Calculated properties

Within rev-vdW-DF2, the band of the bend of OH bonded to Si (the 3rd highest in wavenumber of 3 such; 2 modes per cell) at the reacting site after the step Hf-O-H* + ZrCl4 → Hf-O-ZrCl3* + HCl (earlier: HfCl4 binds at O-H and loses Cl as HCl, then H2O replaces the grafted group's Cl with OH, releasing HCl (three times)) on α-cristobalite SiO2(101) with 4.9 single silanols per nm² (1.6 nm² cell) (remark: not checked against measurements; the product may have lower forms; less sure, as it couples to atoms that were held) is found to have an infrared band strength per cell for out-of-plane polarisation of 71 km/mol.

the gas-phase reaction ReCp(CO)2(PF3) → ReCp(CO)(PF3) + CO was studied in PBE0-D3(BJ) (remark: not checked against measurements), where its BDE_298 equals 310.3 kJ/mol and its ΔrS(298 K, 1 bar) equals 153 J/(mol K).